First-principles data

(110)-oriented Ba5Mg surface (space group P4/mmm), t_film = 9.2 Å by DFT-HSE06 -> DOS near EF (about ±0.2 eV) 1.261 states/eV per atom
zinc oxide (ZnO) (space group I4cm), (110) surface, t_film = 9.0 Å by r2SCAN+rVV10 -> conduction band minimum below the vacuum level 4.41 eV [experiment: ZnO (P63mc): electron affinity = 4.5 eV]
BrCoTe (space group Pmmn), nanosheet, 2-layer slab by rVV10 -> DOS near EF (about ±0.2 eV) 0.428 states/eV per atom, spin polarization P close to the Fermi level -6.03 %, highest spin moment of any atom 0.189 Bohr magnetons
CoCu4Pt2 (space group C2/m) by DFT-r2SCAN -> unit-cell parameter a 4.587 angstrom, lattice parameter b 2.654 angstrom, unit-cell parameter c 14.86 angstrom, mass per unit volume 12.98 g cm⁻³, ⟨dNN⟩ 2.553 angstrom, average distance from Co to its 12 nearest neighbors 2.590 angstrom
CoO4V (space group C2/m) by r2SCAN+rVV10 (remark: doubtful: it includes the strain energy of another functional's geometry) -> formation energy from the elements -2.04 eV atom⁻¹
Rb2CdO2 (space group Pbcn), (001) surface, 9.4 Å film by SG4 -> E_vac − E_VBM 3.03 eV
Pd2Sn (space group Pnma), bismuth atom occupying a tin lattice site (Bi(Sn)), 1-in-8 replacement by DFT-r2SCAN -> DOS near EF (about ±0.4 eV) 0.361 states/eV per atom
Ge3Nb2Zr3 (space group P63/mcm), neutral zirconium-on-niobium antisite defect (Zr(Nb)), supercell of 32 atoms by optB88-vdW -> DOS near EF (about ±0.4 eV) 0.594 states/eV per atom
NbRh (space group P2/m) by DFT-PBEsol -> minimum nearest-neighbour distance 2.717 angstrom
HfTi2Te6 (space group P-31c) by r2SCAN+D3(BJ) -> formation energy from the elements -0.87 eV atom⁻¹
(100)-oriented CoNi2Pt3 surface (space group C2/m), t_film = 19.4 Å by rev-vdW-DF2 -> net magnetization 0.72 Bohr magnetons per atom
GeLa2Rh3 (space group R-3m), neutral rhodium-on-germanium antisite defect (Rh(Ge)), 24-atom cell, chemical potentials of the pure elements by r2SCAN+D3(BJ) -> formation energy 1.00 eV